DFT results

Q: What does rev-vdW-DF2 give for LaYMo₂N₆ (Pm) (remark: doubtful: it includes the strain energy of another functional's geometry)?
A: The energy of mixing from YMoN3 and LaMoN3 in the P21/m structure is 17.26 meV/atom.